DFT results

Calculations on the Nb-W-Mo compound NbW3Mo6 (P2_1/m) with r2SCAN+SOC yield an electronic density of states near the Fermi level (within about 0.4 eV) of 0.475 states/eV per atom. With r2SCAN, we obtain for Ti4Ir3 (P63/m) an electronic density of states near the Fermi level (within about 0.4 eV) of 0.598 states/eV per atom. Calculations on a (001) film of Ta-Rh compound TaRh2 (thickness ~12 Å, Ir replacing the outermost Rh atoms) with PBEsol yield a mean distance to the closest neighbouring atom of 2.578 Å, a thickness between the outermost atoms of 10.75 Å and a dNN between a substituted site and the rest of the film of 2.499 Å. With PET-OMAD-S (machine-learned potential), we obtain for a neutral Ge-on-S antisite (site 2 of 4) in GeSb2S4 (R3m) (28-atom cell, from the pure elements) (remark: doubtful: it includes the strain energy of another functional's geometry) an E_form of 1.01 eV.